DFT results

The etch step (*O)3Si(CH3) + HCl(g) → (*O)2SiCl(CH3) + *OH (HCl breaking the Si-O back bond) on a-SiO2 with Si-CH3 species at an areal density of 4.1 nm⁻² (at the silicon atom originally bound to oxygen at 1.61, 1.64 and 1.66 Å and to carbon at 1.84 Å, with the 1.66 Å bond being cleaved, 1.45 nm² slab model) was studied in r²SCAN+rVV10 (remark: may include the release of crowding strain; one patch of a glass that a learned potential made; one site of one small amorphous model; charges from the smooth valence density), where its total QTAIM charge of the gas-derived atoms with the reaction products adsorbed equals -0.08 e. Within r²SCAN+rVV10, the etch step HF(g) → F (on 1 Al) + H (on 1 N) (HF splitting its H-F bond, starting over Al and N) on clean (10-10) facet of AlN (in-plane cell area of 0.93 nm²) (remark: charges from the smooth valence density) is found to have a total QTAIM charge of the gas-derived atoms with the reaction products adsorbed of -0.45 e. Within r²SCAN+rVV10, the etch step *NH + HF(g) → F (on 1 Si) + *NH-H (HF splitting its H-F bond; once the site has reacted with 1 HF) on clean (10-10) face of beta-Si3N4 (in-plane cell area of 1.32 nm²) (remark: the surface is metastable, as it has a lower form; charges from the smooth valence density) is found to have an overall Bader (AIM) charge on the atoms of gas-phase origin at the TS geometry of -0.07 e and a total QTAIM charge of the gas-derived atoms with the reaction products adsorbed of -0.35 e.